ωB97M-V//PBE0-D3(BJ) run on the gas-phase reaction TeMe2 + H2O → TeMe(OH) + CH4 (remark: not checked against measurements; the barrier from the reactants' complex may be much higher) finished: activation enthalpy at 298 K (one step, from separated reactants) = 253.2 kJ/mol, Gibbs energy of activation at 298 K and 1 bar (one step, from separated reactants) = 297 kJ/mol, Gibbs energy of activation at 500 K and 1 bar (one step, from separated reactants) = 326 kJ/mol, Gibbs energy of activation at 700 K and 1 bar (one step, from separated reactants) = 354 kJ/mol
CCSD(T)//PBE0-D3(BJ) run on the gas-phase reaction SnMe3(NEt2) → SnMe3(NHEt) + C2H4 (remark: not checked against measurements) finished: activation enthalpy at 298 K (one step) = 250.2 kJ/mol